formula, symmetry, system, method, remark, result
ytterbium titanate, "Fd-3m, no. 227", under biaxial strain of +1.5% in the (001) plane, GGA-PBEsol, 4f levels left out, "energy relative to the unstrained cell 5.971 meV/atom; mean in-plane stress, positive in tension 5.913 GPa"
Ta8Nb2C5, C2/m, +3% uniaxial strain along [100], PET-OMat-S (machine-learned potential), -, "energy relative to the unstrained cell 10.52 meV/atom; uniaxial stress, positive in tension 7.560 GPa"
ordered Si0.5Ge0.25Sn0.25, "P-4m2, no. 115", under biaxial strain of -0.75% in the (001) plane, GFN1-xTB (tight binding), -, "energy relative to the unstrained cell 0.824 meV/atom; mean in-plane stress, positive in tension -0.663 GPa"
Au1 I1 Te1, "P21/c, no. 14", "under biaxial strain of +3% in the (010) plane, other dimensions fixed", SevenNet-l3i5+D3(BJ) (machine-learned potential), doubtful: it relaxed to a cell whose proportions differ from the given one's by over 8%, "energy relative to the unstrained cell 8.523 meV/atom; mean in-plane stress, positive in tension 1.314 GPa"
cobalt blue (CoAl2O4), -, under biaxial strain of +3.6% in the (001) plane, PET-OMat-S (machine-learned potential), -, "energy relative to the unstrained cell 17.46 meV/atom; mean in-plane stress, positive in tension 7.868 GPa"
gallium(II) sulfide, -, "2D sheet, uniaxial strain ε_xx = +0.8%, x ∥ shortest lattice vector", PW91, -, "energy relative to the unstrained cell 0.346 meV/atom; uniaxial stress, positive in tension 0.569 N/m"
ordered W0.5Mo0.5O3, "Pc, no. 7", "[001], [010] shear strain component = +1.2%", GGA-PBE, -, energy relative to the unstrained cell 0.224 meV/atom; shear stress 0.434 GPa
iridium triantimonide, "Im-3, no. 204", uniaxial strain ε = -2.4% along [111], SevenNet-0 (machine-learned potential), -, "energy relative to the unstrained cell 2.455 meV/atom; uniaxial stress, positive in tension -1.258 GPa"